First-principles data

Crystal	Space group	System	Method	Remark	Result
PtAuAg2	P-3m1	3 + 3 superlattice	r2SCAN meta-GGA	-	volume 16.7 Å³/atom
Ag2AlGaO4	R-3m	m/n superlattice, m = 2, n = 2	vdW-DF2	doubtful	hole mass (harmonic mean over directions) 0.836 m_e
GdInO3	P3m1	m/n superlattice, m = 1, n = 1	PBEsol+SOC	-	mean electron effective mass 0.27 m_e
Zr2Nb2AlGa	P4mm	m/n superlattice, m = 1, n = 1	r2SCAN meta-GGA	-	reflectance at 589 nm 48.18 %; refractive index at 589 nm 2.983; extinction coefficient at 589 nm 2.676; refractive index at 193 nm 1.755; extinction coefficient at 193 nm 1.771